Computed values

compound  symmetry  case  theory  substitutional energy [eV]
Hf3Co4Ge2Si2  C2/m  V substituting for Hf (6-fold site), 1 in 9  PBEsol  1.64